Calculated properties

At the DFT (PBE) level, hexagonal W₂VN₃ in P6̄m2 shows an E_f of -0.68 eV/atom.